According to r2SCAN on HSE06 geometries, Be substituting for B (Be_B) in hexagonal BN (at the measured lattice, charge 0, spin 1/2, about C2v symmetry, nucleus: B with 3 N at 1.41 to 1.47 Å, 3.95 Å from the atom with the most spin, mean of 2 alike) has a ¹¹B quadrupolar coupling constant CQ of 3.74 MHz and a Voronoi atomic spin population ρ of -0.006 electrons.
At the DFT-r2SCAN level, Au substituting for Ge (Au_Ge) in rutile GeO₂ [P4₂/mnm] (net magnetization 0 μB (q = +1), 1 μB (q = 0), metastable geometry for q = 0) (remark: such values missed their lab check) shows an E(q = +1, Req of q = 0) − E(q = +1, Req of q = +1) of 0.99 eV, a HR factor, q = +1, starting at the q = 0 geometry of 15, an accepting-mode phonon energy ħΩ for charge state +1, along the +1/0 configuration coordinate of 60 meV, an E(q = 0, Req of q = +1) − E(q = 0, Req of q = 0) of 0.99 eV, a HR factor, q = 0, starting at the q = +1 geometry of 15 and an accepting-mode phonon energy ħΩ for charge state 0, along the +1/0 configuration coordinate of 57 meV.
According to RPBE on rescaled PBEsol geometries, a foreign Fe atom on the (111) crystal face of Pt [Fm3̄m] (unreconstructed vicinal (332) surface, close-packed B-type steps (triangular microfacet), terrace width 12.8 Å, one Fe atom per 8.3 Å of step length) (remark: the same calculation in r2SCAN+rVV10 missed its lab check) has a step binding energy (most stable step site vs. most stable terrace site, positive if the step is favored) of 0.11 eV, a change in step energy per unit length on moving Fe from the terrace to the step of -13 meV/Å, a base-10 logarithm of the occupation of the most favourable step site relative to the most favourable terrace site (dilute Boltzmann approximation, 25 °C) of 1.8, a base-10 logarithm of the occupation of the most favourable step site relative to the most favourable terrace site (dilute Boltzmann approximation, 200 °C) of 1.2 and a base-10 logarithm of the occupation of the most favourable step site relative to the most favourable terrace site (dilute Boltzmann approximation, 400 °C) of 0.8.
At the r2SCAN+rVV10 level, Ag substitutional at the Mo site of freestanding single-layer 2H-MoTe₂ (remark: such values missed their lab check) shows a (0/1+) thermodynamic transition level above the valence band edge of 0.13 eV, a (0/1+) thermodynamic transition level below the conduction band edge of 1.05 eV, a (+1/0) transition level referenced to vacuum of -4.95 eV, a (1-/0) thermodynamic transition level above the valence band edge of 0.85 eV, a (1-/0) thermodynamic transition level below the conduction band edge of 0.32 eV and a (0/-1) transition level referenced to vacuum of -4.22 eV.